We ran r2SCAN meta-GGA on monoclinic Dy2W3O12 (dysprosium tungsten oxide) (No. 15) (at 300 kelvin) and found that its cubic forces at classical thermal displacements percent of harmonic is 13, its four phonon percent of heat carrying phonons scattering is 7 and its tunnelling percent of conductivity is 23.

When trigonal Co4Nb2O9 (cobalt niobium oxide) (No. 165) (at 300 kelvin) is calculated with r2SCAN+U, the cubic forces at classical thermal displacements percent of harmonic is 17, the four phonon percent of heat carrying phonons scattering is 8 and the tunnelling percent of conductivity is 16.

We ran r2SCAN meta-GGA on AlGeP (P3m1) (at 300 K) and found that its cubic forces at classical thermal displacements percent of harmonic is 15, its four phonon percent of heat carrying phonons scattering is 7 and its tunnelling percent of conductivity is 0.00.

We ran r2SCAN meta-GGA on dolomite-type BaSn(BO3)2 (at 300 kelvin) and found that its cubic forces at classical thermal displacements percent of harmonic is 14, its four phonon percent of heat carrying phonons scattering is 16 and its tunnelling percent of conductivity is 6.

When Pb2As3O6Br (P21/m) (at 300 K) is calculated with r2SCAN meta-GGA, the cubic forces at classical thermal displacements percent of harmonic is 16, the four phonon percent of heat carrying phonons scattering is 17 and the tunnelling percent of conductivity is 36.

We ran r2SCAN+rVV10 on trigonal ordered Cd0.5Zn0.5Se (No. 156) (at 300 kelvin) and found that its cubic forces at classical thermal displacements percent of harmonic is 23, its four phonon percent of heat carrying phonons scattering is 22 and its tunnelling percent of conductivity is 1.

We ran r2SCAN+U on monoclinic HfMoO4 (hafnium molybdenum oxide) (No. 12) (at 300 kelvin) and found that its cubic forces at classical thermal displacements percent of harmonic is 14, its four phonon percent of heat carrying phonons scattering is 4 and its tunnelling percent of conductivity is 1.

We ran r2SCAN+rVV10 on triclinic ordered GeSe0.875S0.125 (No. 2) (at 600 kelvin) and found that its cubic forces at classical thermal displacements percent of harmonic is 27 and its four phonon percent of heat carrying phonons scattering is 17.